Calculated properties

Calculations on monoclinic O8Ti3W (space group No. 10) with vdW-DF-cx (remark: doubtful) yield an electronic DOS in a window of about ±0.4 eV centered on the Fermi energy of 0.398 states/eV per atom.

With HSE06@PBE, we obtain for orthorhombic Al3InSb4 (space group No. 38) (+1% axial strain in the [001] direction) a calculated smallest valence-to-conduction band gap at the same k-point of 1.303 eV.

With DFT-PBE, we obtain for orthorhombic KO6ScTi2 (space group No. 38) a volume of 12.3 Å^3/atom.

Calculations on orthorhombic Ba2O6SnTi (space group No. 38) with HSE06+D3(BJ) yield a calculated bandgap of 3.92 eV.

Calculations on an atomically thin sheet of GaS (+1.2% equibiaxial in-plane strain) with r2SCAN+SOC yield an electron affinity of 3.75 eV.

With PBEsol+D3(BJ), we obtain for tetragonal F6KSb (space group No. 132) (at 10 GPa) a harmonic mean of the directional hole effective masses of 4.037 m0.

With rev-vdW-DF2, we obtain for GeBi2Sb2Te7 (space group P-3m1) (+1.5% biaxial strain in the (0001) plane) a lattice strain Δd/d0 of the (0001) planes of -1.615 %.

With DFT-PBE, we obtain for rutile FeF2 (space group P42/mnm) (+0.5% uniaxial strain along [001]) (remark: doubtful) a frequency of the lowest Γ-point optical mode (negative values denote imaginary frequencies) of 83.83 cm⁻¹.

Calculations on LiCr3Mn2O8 (space group R-3m) with DFT-r2SCAN yield a net spin moment of 1.21 μ_B/atom.

With DFT (LDA), we obtain for rhombohedral Ge4S2Se3Sn (space group No. 160) ((10-10) in-plane biaxial strain of +2%) a lattice strain Δd/d0 of the (10-10) planes of -1.413 %.

Calculations on SnGe (space group P63mc) with DFT (LDA) yield a volume of 28.2 Å^3/atom.

Calculations on trigonal SSe3TaW (space group No. 156) (-1% axial strain in the [11-20] direction) with PBE+D3(BJ) yield a strain averaged over the two transverse directions of 0.177 %.